Computed values

In2SSe2 in C2/m, no. 12; r2SCAN+rVV10; cell volume per atom 27.1 Å^3/atom
LiIrBi2O6 in R3, no. 146; BLYP; DOS near EF (about ±0.4 eV) 0.460 states/eV per atom
LaLuTa2O8 in P2, no. 3, Hf substitutional on Ta (Hf_Ta) (site 2 of 2), 1/4 substitution; GGA-PBEsol; total spin moment per cell 0.945 μ_B; maximum site-projected spin moment 0.191 μ_B
BaIn4Ge2 in P42/mnm; GGA-PBEsol; DOS near EF (about ±0.4 eV) 0.469 states/eV per atom
La5SnGe2 in Fmmm, no. 69, neutral O interstitial (O_i), supercell of 32 atoms; GGA-PBEsol (remark: doubtful: this method may have relaxed the cell to another structure than the given one); DOS near EF (about ±0.4 eV) 1.000 states/eV per atom
Lu4Al3GaC4 in Cm; GGA-PBEsol; formation enthalpy -0.47 eV/atom
Ca4InSb in P4/mmm, (101) surface, 4.3 Å film; r²SCAN; avg. NN distance rNN 3.191 Å; film thickness (nucleus to nucleus) 2.214 Å; smallest interatomic separation 3.137 Å
C54-TiSi2, Mg substitutional on Ti (Mg_Ti), 1/12 substitution; HSE; ΔE_sub 3.33 eV
Ti3AuC in Pm-3m; r²SCAN; unit cell dimension a 4.163 Å
FeAuSb4 in P2_1/c, no. 14, (001) surface, d_slab = 12.9 Å; LDA; workfunction 4.41 eV
PdCo2NiGe2 in P3m1, no. 156, (11-20) surface, d_slab = 8.0 Å; HSE; computed band gap 0.00 eV
Ag2AlTe3 in Cc, no. 9, Cl substitutional on Te (Cl_Te) (site 3 of 3), 1/18 substitution; r²SCAN; unit cell dimension a 7.729 Å; b-axis lattice constant 13.49 Å; c-axis lattice parameter 7.541 Å; mean dopant-site bond length (CN = 4) 2.960 Å; change in cell volume per atom 0.370 %
ZrSe2I2 in C2/m, no. 12; PET-MAD-S 1.6+D3(BJ) (machine-learned potential); wavenumber of the lowest-lying optical phonon at the Brillouin zone centre (negative if imaginary) 44.12 1/cm
zinc-blende HgSe in F-43m, Sn substituting for Se, 6.25% Sn; LC-ωPBE (remark: doubtful: a hybrid seldom loses a moment, so this one has probably kept a false state from its start); computed maximum gap around the Fermi energy 0.758 eV; computed highest occupied to lowest unoccupied eigenvalue gap 0.000 eV; total spin moment per cell 0.000 μ_B; maximum site-projected spin moment 0.000 μ_B [lab value: undoped HgSe (F-43m): band gap = 0.0 eV (zero-gap material)]
Pt7Ag5 in Cm, Zn substituting for Pt (site 5 of 7), 1 in 21; GGA-PBEsol; DOS near EF (about ±0.4 eV) 0.788 states/eV per atom
Hf2Zr3C2N3 in Cm, no. 8, neutral N vacancy (V_N) (site 3 of 3), pure-element reservoirs, 30-atom supercell; r2SCAN+SOC (remark: doubtful: it includes the strain energy of another functional's geometry); energy of formation 3.23 eV
NbRh5Si in P4/mmm, neutral Si vacancy, 28-atom cell, from the pure elements; r2SCAN+D3(BJ)+SOC; energy of formation 4.87 eV
Sc3O in P6_3/mcm, no. 193, neutral O vacancy (V_O), 24-atom simulation cell, O-rich chemical potentials; GGA-PBEsol; energy of formation 6.16 eV
CoNi in P-6m2, no. 187, (11-20) surface, d_slab = 3.7 Å; LDA; computed band gap 0.00 eV
HfTaB4 in P6/mmm, (11-20) surface, 9.3 Å film; r²SCAN; DOS near EF (about ±0.2 eV) 0.149 states/eV per atom
La3Ru2Sn7 in P2/m, no. 10, neutral Sn antisite on the Ru site (Sn_Ru), pure-element reservoirs, 24-atom supercell; r²SCAN (remark: doubtful: it includes the strain energy of another functional's geometry); energy of formation 2.03 eV
V4C2PS in P-6m2, no. 187, (11-20) surface, d_slab = 4.6 Å; GGA-PBEsol; avg. NN distance rNN 2.066 Å; film thickness (nucleus to nucleus) 3.795 Å; smallest interatomic separation 1.962 Å
LaIrO4 in P2_1/c, no. 14, (001) surface, d_slab = 11.1 Å; BEEF-vdW; computed band gap 0.00 eV
MgC2 in P4_2/mnm, no. 136; GW (G₀W₀@r2SCAN); computed maximum gap around the Fermi energy 4.475 eV; computed highest occupied to lowest unoccupied eigenvalue gap 4.475 eV